Simulation summary

| compound | symmetry | method | E_form [eV atom⁻¹] |
|---|---|---|---|
| MgSc2ZrO | P4/mmm | mBEEF | -1.2 |
| LiMgHgAs | F4̄3m, cubic | DFT-HSE06 | -0.4 |
| Rb2AuCuSe2 | C2/m | PBEsol+D3(BJ) | -0.6 |
| NaLiTa₂S₄ | P3̄m1, trigonal | DFT-r2SCAN | -1.4 |